First-principles data

- orthorhombic BaGa2Sb2 (201) surface [Pnma, No. 62], terminated by Sb over Ba and Ga: r2SCAN+rVV10 out-of-plane displacement of outer antimony atoms (positive away from the slab centre) 0.10 Å
- monoclinic Ca3La2Si4 (100) surface [P21/c, No. 14], terminated by Si over La: r2SCAN meta-GGA out-of-plane displacement of outer silicon atoms (positive away from the slab centre) -0.26 Å
- tetragonal HfSbSc (001) surface [P4/nmm, No. 129], terminated by Sc over Sb: r2SCAN meta-GGA out-of-plane displacement of outer scandium atoms (positive away from the slab centre) -0.24 Å
- L12 AlCu3 (110) surface, terminated by a half-occupied layer of Cu over CuAl: r2SCAN meta-GGA out-of-plane displacement of outer copper atoms (positive away from the slab centre) -0.23 Å
- C15 Co2Y (110) surface, terminated by a half-occupied layer of Co over YCo: r2SCAN meta-GGA out-of-plane displacement of outer cobalt atoms (positive away from the slab centre) -0.33 Å
- orthorhombic Co2Mn3O8 (100) surface [Pmn21, No. 31], terminated by Mn (out of MnO) over O (out of MnO) and O: r2SCAN+U out-of-plane displacement of outer manganese atoms (positive away from the slab centre) -0.11 Å
- TaS3 [C2/m], (20-1) surface, ending in S over S and Ta: r2SCAN+rVV10 out-of-plane displacement of outer sulfur atoms (positive away from the slab centre) 0.04 Å
- hexagonal N3SiTi4 (10-10) surface [P63/mmc, No. 194], terminated by Si (out of Ti2SiN2) over 2 Ti (out of Ti4N2), 2 N (out of Ti2SiN2), Ti2Si (out of Ti2SiN2), Ti2N2 (out of Ti4N2), Ti2N2 (out of Ti2SiN2) and Ti2SiN2: r2SCAN meta-GGA out-of-plane displacement of outer silicon atoms (positive away from the slab centre) -0.20 Å
- rhombohedral B2S4Sr (01-15) surface [R-3, No. 148], terminated by a half-occupied layer of S over 2 S and B: r2SCAN meta-GGA out-of-plane displacement of outer sulfur atoms (positive away from the slab centre) -0.55 Å
- cubic O3Y2 (111) surface, terminated by 3 O over 3 O and 3 O: r2SCAN meta-GGA out-of-plane displacement of outer oxygen atoms (positive away from the slab centre) -0.09 Å
- Ti3Ru4Zn [R-3m], (10-11) surface, ending in half a plane of Zn over Ru: r2SCAN meta-GGA out-of-plane displacement of outer zinc atoms (positive away from the slab centre) -0.09 Å
- C14 TaCo2 [P63/mmc], (10-10) surface, ending in Ta2Co over 2 Co: r2SCAN meta-GGA out-of-plane displacement of outer tantalum atoms (positive away from the slab centre) -0.17 Å, out-of-plane displacement of outer cobalt atoms (positive away from the slab centre) 0.01 Å